formula, space group, system, functional, remark, result
second transition state for Si–N bond cleavage in Si(CH3)(OH)2-NHSiH3 (SiCN cluster model) by H3PO4 in aqueous solution, -, "3 further explicit waters, etchant at 1 mol/L, associative path; at this point: Si-N breaks", ωB97M-V/SMD//B3LYP-D4, -, Si-N Wiberg bond order (bond to the leaving group) 0.17; intrinsic atomic orbital charge on the central Si 1.79 e; intrinsic atomic orbital charge on the leaving N -0.99 e
gas-phase dissociation GaCl3(SMe2) → GaCl2(SMe2) + Cl, -, -, ωB97M-V//ωB97X-D3(BJ), not checked against measurements, bond dissociation energy at 0 K 4.39 eV
ordered Hf0.5Zr0.5O2, "Cmmm, orthorhombic", "titanium-for-hafnium substitution (Ti_Hf), each chemical potential set to the energy per atom of the pure element", r2SCAN with HSE06 band edges, not checked against measurements, formation energy with Fermi level in mid gap 1.68 eV; most stable charge with Fermi level in mid gap 0.00 e
Ta_2 cluster on the clean TiN(100) surface, -, minimum-energy surface-parallel geometry, r2SCAN+rVV10, the program warned about an electronic state, shortest Ta-Ta distance within the cluster 2.41 Å; shortest distance to a surface N atom 1.98 Å; net Bader charge on the cluster 0.24 e; net Hirshfeld spin moment on the cluster 0.4 μB; adhesion energy against the free cluster frozen in this shape (positive if bound) 7.15 eV
polar orthorhombic ZrO2 (space group Pca2_1) with 6.25% of the cations replaced by Y and 6.25% by Nb, -, "0 GPa, Zr28Y2Nb2O64 quasirandom supercell, single configuration", LDA, -, mean static permittivity (at fixed strain) 25.4; static permittivity along the long axis a (at fixed strain) 21.9; static permittivity along b (at fixed strain) 27.8; static permittivity along the polar axis c (at fixed strain) 26.4
bare W(110), -, "C atom (bonded to 3 H and C) of intact adsorbed EtCOOH, coverage 0.88 per nm²", r2SCAN ΔSCF on r2SCAN+rVV10 geometries, not checked against measurements, "core-level C 1s binding-energy shift (relative to C bonded to 3 H and C in gaseous EtCOOH, after adding the adsorbate-free surface's work function) -1.44 eV; initial-state part of the C 1s shift (relative to C bonded to 3 H and C in gaseous EtCOOH, after adding the adsorbate-free surface's work function) 0.78 eV; final-state (screening) part of the C 1s shift (relative to C bonded to 3 H and C in gaseous EtCOOH, after adding the adsorbate-free surface's work function) -2.22 eV"
amorphous phase of In-Ga-Zn-O with 3:1:2 cation stoichiometry, -, "In atom (bonded to 5 O; 3.24 Å from the defect) at an O vacancy (charge +2; the missing O was bonded to 3 In and 1 Zn; nearest metals In at 2.4 Å, In at 2.4 Å, In at 2.4 Å, Zn at 2.9 Å and In at 3.2 Å)", HSE06 on r2SCAN geometries, "such values missed their lab check, which had only other elements; a learned potential made the glass", quadrupole coupling C_Q of ¹¹⁵In -176 MHz
elementary step MoOF4* + * → MoF4* + O* on Mo(111), -, -, harmonic transition-state theory on r2SCAN+rVV10//rev-vdW-DF2, the same calculation in rev-vdW-DF2 missed its lab check on barriers; it probably has a faster way to split; a reactant or product has no intact minimum; further bonds break past the saddle, log10 of the forward rate constant in s⁻¹ (200 °C) 4.3; log10 of the forward rate constant in s⁻¹ (300 °C) 5.9; log10 of the forward rate constant in s⁻¹ (400 °C) 7.0; log10 of the reaction probability per collision from the gas (300 °C) 0.0
pre-reaction complex of the gas-phase ligand exchange CuCl + SiH(CH3)3 → CuH + SiCl(CH3)3, -, in the singlet electronic state, r2SCAN-D4//ωB97X-D3(BJ), not checked against measurements, enthalpy at 298 K relative to the separated reactants -143.1 kJ/mol
phosphorus atom replacing nickel at the Σ3 [1-10](111) symmetric tilt grain boundary in NiAl of CsCl type, -, solute concentration at the boundary of 1 atom/0.57 nm², PBEsol, not checked against measurements, segregation energy from a substitutional site in bulk NiAl (negative if bound) (most stable site) -1.34 eV
fluorinated (110)-oriented rutile TiO2 with surface F densities of 5.2 nm⁻² (terminal) and 5.2 nm⁻² (bridging), -, surface Ti atom (bonded to 4 O and 2 F; 1.9 Å below the surface's top heavy atom; one of 6 alike), r2SCAN on r2SCAN+rVV10 geometries, "one of several forms of this termination; the surface is metastable, as it has a lower form; less sure, as electrons probably drifted into a level that the hole pulls down", "Bader charge of Ti (with the core hole, counting its charge) 2.15 e"
one Ir atom on free-standing monolayer 1H-WSe2 with two neighbouring Se vacancies in the upper face, -, "where it lands from above, in a periodic sheet of 79 atoms", HSE06+rVV10 on r2SCAN+rVV10 geometries, -, highest filled level relative to the vacuum (on the atom's side) -5.20 eV; lowest empty level relative to the vacuum (on the atom's side) -4.07 eV
P in place of one Si atom in the top plane of the Si-terminated hexagonal MoSi2(10-11) surface, -, -, BEEF-vdW on rescaled rev-vdW-DF2 geometries, the same calculation in rev-vdW-DF2 missed its lab check on pure metals, "substitution energy (P taken from gaseous PH3 minus 3/2 H2, Si returned to solid Si) -0.89 eV; segregation energy (from the like site 4.5 Å deep, negative if this site is favored) -1.03 eV"
CH3CCHC(CH3)O(ads) on CoSi(100) with Co/Si termination, -, -, RPBE//rev-vdW-DF2, the same calculation in rev-vdW-DF2 missed its lab check, "formation energy (against CH4(g), H2O(g) and H2(g)) 6.25 eV"
free pair of neutral chlorine and lead atoms, -, "lowest-energy state found, zero impact parameter, as a function of c.m. collision energy", scalar-relativistic PBE0, not checked against measurements, distance of closest approach (at 300 eV) 0.866 Å; distance of closest approach (at 1000 eV) 0.624 Å; distance of closest approach (at 3000 eV) 0.4354 Å
gaseous MoOCl2(AsH3), -, name: (arsine)dichlorooxomolybdenum, ωB97M-V//ωB97X-D3(BJ), not checked against measurements; a ground state's spin is unsure, adiabatic electron affinity 1.84 eV
the aqueous oxidation of the Ge-Te bond of GeH2(OH)-TeGeH3 (a cluster model of GeTe) by Br2, -, "3 further explicit waters, etchant at 1 mol/L, multistep oxidation", r2SCAN-D4/SMD//B3LYP-D4, "this method missed its lab check; the change with temperature is unreliable; rough, as its top isn't a saddle", "log10 of the Eyring rate per bond in s⁻¹ (80 °C, 1 mol/L of etchant) 6.7"
"InGaZnO4 (amorphous, bare surface)", -, "C atom (bonded to 3 H and C; 0.7 Å above the adsorbate-free surface's top heavy atom) of intact adsorbed AlEt3, coverage 0.86 × 10¹⁴ cm⁻²", PBEsol ΔSCF on r2SCAN+rVV10 geometries, "not checked against measurements; one small patch, and a learned potential made the glass; at best metastable, as a reacted form is lower", core-level C 1s binding-energy shift (relative to C bonded to 3 H and C in gaseous AlEt3) 0.50 eV
dication [HfCl(OH)(H2O)6]²⁺ in water, -, "triangular dodecahedral, 2S+1 = 1", B3LYP-D4/C-PCM with no outer waters, -, O-H bond length of the most positive H 0.972 Å; zero-point energy 429.1 kJ/mol; coordination number of Hf 8
gaseous C2F3I⁻, -, "doublet, anion of: trifluoroiodoethylene", ωB97X-D3(BJ), -, highest Hirshfeld spin population on one F atom 0.05; lowest Hirshfeld spin population on one C atom 0.01; highest Hirshfeld spin population on one C atom 0.43; Hirshfeld spin population on the I atom 0.50
clean (111) surface of rhodium, -, "surface Rh atom (bonded to 9 Rh, and to 2 C of the adsorbate; 0.2 Å above the adsorbate-free surface's top heavy atom) beside intact adsorbed dicobalt hexacarbonyl tert-butylacetylene, coverage 1.01 × 10¹⁴ cm⁻²", r2SCAN+rVV10, "at best metastable, as a reacted form is lower", shortest bond length Rh-Rh 2.72 Å; longest bond length Rh-Rh 2.84 Å; shortest bond length Rh-C (to the adsorbate) 2.12 Å; longest bond length Rh-C (to the adsorbate) 2.14 Å
"β-Si3N4(0001) surface with OH and NH densities of 6.0 and 6.0 nm⁻², respectively", -, "reaction O-H* + Hf(MeCp)2Me2 → O-Hf(MeCp)Me2* + MeCpH (Hf(MeCp)2Me2 = dimethylbis(methylcyclopentadienyl)hafnium), in-plane cell area 1.50 nm²", r2SCAN+rVV10, the slab has a lower form, H-C distance at the transition state (a bond that the reaction forms) 1.13 Å; Hf-O distance at the transition state (a bond that the reaction forms) 2.71 Å; O-H distance at the transition state (a bond that the reaction breaks) 1.77 Å; lower bound on the transition state's imaginary frequency 54 cm-1
bare Au(111), -, "ordered monolayer of the thiol C4H10S (R-SH → RS* + ½ H2, R = butyl), 5.49 molecules per nm², 2 per cell", optB88-vdW on rev-vdW-DF2 geometries, this kind of calculation missed its lab check; without the metal adatoms that real thiolates bind; such changes were mostly too negative; noisy by about 0.05 eV; without the herringbone reconstruction, change in work function on coating -1.06 eV
bare cobalt(0001), -, "reaction Ti(NMe2)4 → Ti(NMe2)3* + NMe2* (Ti(NMe2)4 = tetrakis(dimethylamido)titanium), in-plane cell area 0.84 nm²", r2SCAN+rVV10, not checked against measurements, reaction energy (from the separated reactants to the adsorbed products) -2.21 eV
regular C-C bond with added 2 F near the interface of SiO2 on the polar faces of 4H-SiC (model 4), -, "1.1 Å inside 4H-SiC from interface 1, SiO2/4H-SiC on the (0001) Si face", HSE06, one site in one model; the passivant doesn't stay bonded at the defect, net spin moment (charge state -2) 0.00 μB
V_O with added Se near the a-SiO2/a-InGaZnO4 interface (model 2), -, "0.5 Å deep in a-InGaZnO4, measured from interface 1", r2SCAN, one site in one model; includes a wider rearrangement of the stack; not checked against measurements, binding energy (positive if bound) relative to a free Se atom (charge +1 before and after) 3.38 eV; binding energy (positive if bound) relative to a free Se atom (charge 0 before and after) 4.63 eV
diamond cubic Si, "Fd-3m, cubic", "arsenic–nitrogen defect pair (As_Si–N_i), charge +1, spin 1/2, about C1 symmetry, nucleus: Si with 4 Si at 2.37 to 2.46 Å, 3.3 Å from the atom with the most spin", HSE06, this charge is never the stable one, net spin on the atom (in its Voronoi cell) 0.060 electrons; net s spin on the atom (in its PAW sphere) 0.011 electrons; net p spin on the atom (in its PAW sphere) 0.003 electrons; net d spin on the atom (in its PAW sphere) 0.006 electrons
loss of NH2⁺ from gaseous PH(NH2)⁺ to leave neutral PH, -, -, ωB97M-V//ωB97X-D3(BJ), not checked against measurements, dissociation energy at 0 K 7.21 eV
gaseous CHF2CF2CHF2, -, "name: 1,1,2,2,3,3-hexafluoropropane", binary-encounter-Bethe (BEB) theory on Hartree-Fock orbitals with an ωB97M-V threshold, not checked against measurements; its ionization threshold is unsure, "electron-impact ionization rate coefficient (Maxwellian electrons, kT = 2 eV) 2e-17 m³/s; electron-impact ionization rate coefficient (Maxwellian electrons, kT = 3 eV) 3e-16 m³/s; electron-impact ionization rate coefficient (Maxwellian electrons, kT = 5 eV) 3.7e-15 m³/s; electron-impact ionization rate coefficient (Maxwellian electrons, kT = 10 eV) 3.4e-14 m³/s"
corundum (Al2O3), -, "phosphorus-for-aluminum substitution (P_Al), charge +1, spin 1/2, about C3 symmetry, nucleus: O with 4 Al at 1.85 to 1.97 Å, 4.88 Å from the atom with the most spin, mean of 3 alike", PBEsol on HSE06 geometries, this charge is never the stable one, isotropic ¹⁷O hyperfine coupling a -4.88 MHz; axial ¹⁷O hyperfine coupling b (A∥ = a + 2b) -1.08 MHz; quadrupole coupling eQVzz/h of ¹⁷O 2.37 MHz; net spin on the atom (in its Voronoi cell) 0.007 electrons
gas-phase dissociative ionization e⁻ + Rh(C5Me5)(CO)2 → Rh(CO)2 + C5Me5⁺ + 2 e⁻, -, -, r2SCAN-D4//ωB97X-D3(BJ), not checked against measurements, thermochemical threshold energy at 0 K 10.24 eV
an isolated pair of neutral Ga and Ge atoms, -, "lowest electronic state found, spin-unrestricted", scalar-relativistic r2SCAN, -, net number of unpaired spins (1.2 Å apart) 1; net number of unpaired spins (1.3 Å apart) 1; net number of unpaired spins (1.4 Å apart) 1; net number of unpaired spins (1.5 Å apart) 1; net number of unpaired spins (1.6 Å apart) 1; net number of unpaired spins (1.8 Å apart) 1